- clean (0001) surface of ruthenium, band of the bend of CH bonded to two C and Co (mixed with the skeletal bend at CH bonded to two C and Co; the 6th highest in wavenumber of 6 such; 5 modes per cell) at the reacting site after the step CoCp(CO)2 → Co(C5H5)(CO)* + CO*, cell covering 1.0 square nanometres: r2SCAN+rVV10 (remark: the product may have lower forms) band composition (share of the assigned motion) 79 %
- clean (110) surface of molybdenum, band of the bend of CH bonded to two C and Ru (mixed with the bend of CH bonded to two C and two Mo; the 6th highest in wavenumber of 6 such; 4 modes per cell) at the reacting site after the step RuCp2 → Ru(C5H5)* + C5H5*, cell covering 1.1 square nanometres: r2SCAN+rVV10 (remark: the product may have lower forms) band composition (share of the assigned motion) 67 %
- bare Ir(111), band of the rock of CH2 bonded to C and Ir (mixed with the skeletal bend at C bonded to three C and Ru; twist of CH2 bonded to C and Ir; one mode per cell) at the reacting site after the step Ru(EtCp)2 → C14H17Ru* + H* (Ru(EtCp)2 dissociates at a C-H bond of an ethyl's CH3), 1.0 nm² cell: r2SCAN+rVV10 (remark: the product may have lower forms) band composition (share of the assigned motion) 35 %
- hydroxylated monoclinic HfO2(-111) slab carrying 2.3 bridging and 2.3 terminal OH groups per square nanometer, band of the bend of OH bonded to Al and Hf (mixed with the Al-C stretch of CH2 bonded to Al and C; the lower in wavenumber of 2 such; one mode per cell) at the reacting site after the step O-H* + AlEt3 → O-AlEt2* + C2H6, cell covering 1.3 square nanometres: r2SCAN+rVV10 (remark: the product may have lower forms) band composition (share of the assigned motion) 43 %
- a-Al2O3 terminated by OH at an areal density of 7.2 nm⁻², band of the Al-O stretch of OH bonded to Al (mixed with the motion of the slab's own bonds; bend of OH bonded to Al; the lower in wavenumber of 2 such; one mode per cell) at the reacting site before the step O-H* + HfCl4 → O-HfCl3* + HCl, cell covering 1.1 square nanometres: r2SCAN+rVV10 (remark: one small patch, and a learned potential made the glass; other bonds also changed, which the equation doesn't show; less sure, as it couples to atoms that were held) band composition (share of the assigned motion) 38 %
- α-cristobalite SiO2(101) surface with 4.9 single silanol groups per nm², band of the Mo-O stretch of OH bonded to Mo (mixed with the motion of the slab's own bonds; one mode per cell) at the reacting site after the step O-MoCl4* + H2O → O-MoCl3(OH)* + HCl (earlier: MoCl5 binds at O-H and loses Cl as HCl), cell covering 1.6 square nanometres: r2SCAN+rVV10 (remark: the product may have lower forms; less sure, as it couples to atoms that were held) band composition (share of the assigned motion) 73 %
- clean (111) surface of rhodium, band of the rock of CH3 bonded to N (the highest in wavenumber of 3 such; one mode per cell) at the reacting site before the step NMe2* + H* → HNMe2 (earlier: HNMe2 dissociates at a bond to H), cell covering 1.0 square nanometres: r2SCAN+rVV10 band composition (share of the assigned motion) 74 %